Simulation summary

According to r²SCAN+rVV10, a single Ru adatom at the triangular-microfacet B-type step edge of Ru(0001), Al-substituted at every third edge site (remark: this method missed its lab check on barriers; the program warned about an electronic state; functionals disagree on its spin; the slab's magnetism may be an artefact; the added element's arrangement is assumed) has a hopping barrier on the upper terrace of 0.631 eV, a hopping barrier along the step's foot of 0.746 eV, a barrier for descending the step by a hop, from its upper edge of 0.715 eV, a Ehrlich-Schwoebel barrier by a hop (descent saddle less terrace saddle) of 0.393 eV, a barrier for descending the step by exchange, from its upper edge of 0.241 eV and a Ehrlich-Schwoebel barrier by exchange (descent saddle less terrace saddle) of -0.081 eV.
At the transition-state theory on optB88-vdW//r²SCAN+rVV10 level, HfCl4 adsorbed on a full inhibitor layer of (3-aminopropyl)triethoxysilane (bound by APTES + H* → SiC7H18NO2* + C2H6O; 1.4 per nm²) on amorphous SiO2 surface bearing 4.1 OH groups per nm² (surface cell area 1.45 nm², p = 10 Pa) (remark: not checked against measurements; one patch of a glass that a learned potential made; the slab has a lower form; with estimated vibrations) shows a log10 of the equilibrium fractional coverage by the intact molecule, ignoring reactions (250 °C) of -5.4.